formula, case, functional, remark, E_f [eV/atom]
WMoTe4, sheet, DFT (PBE), doubtful: it includes the strain energy of another functional's geometry, -0.18